DFT results

amorphous In-Ga-O with In:Ga = 1:2, O atom (bonded to 1 In and 2 Ga at 1.84 to 2.10 Å), defect-free, melt-quenched sample 6
functional: HSE06 on r2SCAN geometries
remark: such values missed their lab check; a learned potential made the glass
quadrupole coupling C_Q of ¹⁷O: 5.52 MHz